Task: estimate the RPBE on r2SCAN+rVV10 geometries result for a shorted capacitor of polar (Pca21) Hf0.5Zr0.5O2 (001) between Ta-ended TaC(111) electrodes (8 cation planes thick, ordered alloy, rock-salt TaC strained to fit the film, abrupt single-domain model, polarization counted from cubic fluorite, polarized from bottom to top, with one O moved from the film's outermost layer into the electrode at the top interface, one per 79 Å², neutral cell) (remark: the same calculation in r2SCAN+rVV10 missed its lab check; an electrode reconstructed; the defect may be spread over several sites).
Answer: energy with that O displaced into the electrode, relative to leaving it in place 2.62 eV